{"formula": "TiP₂S₆", "sg": "R3", "case": "atomically thin sheet, 2 layers", "xc": "HSEsol", "electron affinity [eV]": 4.77}
{"formula": "Fr₂Tl₃I₅ (010)", "sg": "C2/m", "case": "5.1 Å film", "xc": "r2SCAN meta-GGA", "electron affinity [eV]": 1.71}
{"formula": "SrTcO₃", "case": "(110) slab, about 10 Å thick (on the ordered crystal's own axes), with S for the outermost O", "xc": "HSE06 hybrid DFT", "electron affinity [eV]": 3.68}
{"formula": "neptunium tribromide (0001)", "sg": "P6₃/m", "case": "4.4 Å film", "xc": "PBEsol+SOC", "electron affinity [eV]": 4.52}
{"formula": "ordered In₀.₆Ga₀.₄As₀.₂Sb₀.₈ (010)", "sg": "Cm", "case": "6.7 Å film", "xc": "r2SCAN meta-GGA", "electron affinity [eV]": 4.44}
{"formula": "ordered Si₀.₅Ge₀.₅ (010)", "sg": "Pnnm", "case": "11.8 Å film, hydrogen-capped", "xc": "DFT-LDA", "electron affinity [eV]": 3.42}
{"formula": "ZrPtSe2Te2", "sg": "Cm", "case": "sheet, 1 layer", "xc": "DFT-LDA", "remark": "doubtful", "electron affinity [eV]": 4.91}
{"formula": "ordered In₀.₅Ga₀.₅Se₀.₇₅Te₀.₂₅", "sg": "Pm", "case": "atomically thin sheet, 2 layers", "xc": "HSE06+D3", "remark": "doubtful", "electron affinity [eV]": 4.21}